When a (110)-oriented surface of Zr₅Ru₄Cu in P4/mmm (thickness t = 6.8 Å) is calculated with HSE06, the electron work function is 4.2 eV.
We ran rev-vdW-DF2 on a slab model of the (0001) surface of Mn₂Ga₂Sn (ca. 15 Å thick, in the ordered crystal's own setting) and found that its electron work function is 4.7 eV.
When a (010)-oriented surface of TiPt₂ in Immm (thickness t = 5.7 Å) is calculated with HSE06, the electron work function is 4.5 eV.
We ran PBEsol on a (001)-oriented surface of UWC₂ in Pnma (thickness t = 11.0 Å) and found that its electron work function is 4.9 eV.
When a (010)-oriented surface of La₂RhSn₄ in Amm2 (thickness t = 4.6 Å) is calculated with r2SCAN, the electron work function is 3.3 eV.
When a (001)-oriented surface of ScHfAg in Pnma (thickness t = 12.0 Å) is calculated with r2SCAN+SOC, the electron work function is 3.8 eV.
When a slab model of the (001) surface of WMoIrAg (approximately 10 Å thick, indexed in the ordered unit cell, with Ru on the outermost Mo sites) is calculated with PBEsol, the electron work function is 4.9 eV.
We ran r2SCAN on a (001)-oriented surface of RuP₃ in P-1 (thickness t = 3.6 Å) and found that its electron work function is 5.2 eV.